DFT results

Formula & Space group & System & Method & Result \\
\hline
Al2O3 & R-3c & H migration by the interstitial mechanism, corundum, charge -1 & DFT-r2SCAN & 3D migration barrier 1.46 eV \\
Sr$_{2}$SiO$_{3}$Cl$_{2}$ & I4/m & (110) surface plane, half a plane of Cl termination above 2 O & DFT-r2SCAN & energy of occupied surface states above the valence band maximum 0.53 eV; offset of the empty surface band minimum below the bulk CBM 0.19 eV; direction-averaged surface stress (tensile positive) 0.6 N/m \\